Calculated properties

| formula | functional | remark | result |
|---|---|---|---|
| TiIr on InGaP2(001) | r2SCAN with HSE06 band edges | this method failed its lab check | electron barrier 0.70 eV; hole barrier 1.03 eV |
| Cm ScAl3N4(010) [wurtzite (11-20)] on Pbca HfO2(011) | r2SCAN+rVV10 with HSE06 band edges | - | valence offset (film less substrate) 1.54 eV; conduction offset (film less substrate) 0.57 eV |
| a-TiO2 on Si3Ge | dielectric-dependent PBE0 | a learned potential made the glass; this method failed its lab check | calculated insulator gap 4.660 eV |
| Mg2SiO4(010) (Pnma) grown on Sc2O3(100) (Ia-3) | r2SCAN+rVV10 | - | work of separation 2.39 J/m²; shortest distance across 1.93 Å; interface dipole 0.56 eV |
| Fe(110)/LaAlO3(11−20) (rhombohedral perovskite type) | r2SCAN+rVV10 | - | spacing 1.50 Å |
| Ti5Sn3 on Ga2AsP(110) | r2SCAN meta-GGA | - | interface energy -0.03 J/m² |
| 1L-MoSi2N4 in contact with TiTe2 | r2SCAN+rVV10 | - | unrelaxed work of separation 0.278 J/m²; spacing 3.543 Å; work function of the contact 5.024 eV; change of vacuum level on adding the sheet -0.162 eV |
| Ir on SiGe(001) | r2SCAN meta-GGA | - | interface energy -0.89 J/m² |
| R-3m CaCN2(01-12) on P-3m1 CaMg2Sb2(10-11) | r2SCAN+rVV10 | - | work of separation 0.67 J/m²; shortest distance across 2.14 Å; interface dipole -1.16 eV |
| Cr(110)/VC(001) (rock salt type) | r2SCAN+rVV10 | - | work of separation 3.40 J/m²; work of adhesion (at most twice the metal's surface energy) 3.40 J/m²; contact angle 85 degrees; spacing 1.52 Å |
| TiN on β-Ga2O3(-201) | r2SCAN meta-GGA | - | interface energy -1.39 J/m² |
| junction between InxGa1−xSb (x = 0.5) and InxGa1−xSb (x = 0.6875), (001) orientation, at the in-plane lattice constant of In0.6875Ga0.3125Sb | HSE06+SOC | - | electron barrier from the first layer into the second -0.039 eV; hole barrier from the first layer into the second 0.033 eV; calculated first layer's gap 0.102 eV; calculated second layer's gap 0.096 eV |
| YPt3(111) (Pm-3m)/SrS(100) (Fm-3m) Schottky contact | r2SCAN+rVV10 with HSE06 band edges | this method failed a lab check: a barrier's change between two metals on one substrate | electron barrier 0.84 eV; hole barrier 2.57 eV |
| Cs(110) (Im-3m) grown on Al4CO4(110) (Cmc21) | r2SCAN+rVV10 | this method failed a lab check: work of separation | work of separation 0.57 J/m² |
| BeTe(001) with a ScNi overlayer | r2SCAN with HSE06 band edges | this method failed its lab check | electron barrier 1.43 eV; hole barrier 0.98 eV |
| WSi2(001) (I4/mmm)/Cs2HgO2(001) (I4/mmm) Schottky contact | r2SCAN+rVV10 with HSE06 band edges | this method failed a lab check: a barrier's change between two metals on one substrate | electron barrier 2.65 eV; hole barrier 0.76 eV |